{"formula": "La substituting for Si near the interface of SiO₂ on Si₃N₄", "case": "1.8 Å into the amorphous SiO2 from interface 2, at a site bonded to 1 N + 3 O", "xc": "r2SCAN", "remark": "one site in one model; shallow levels aren't counted", "stable defect charge from VBM to CBM of amorphous Si₃N₄ [e]": -1}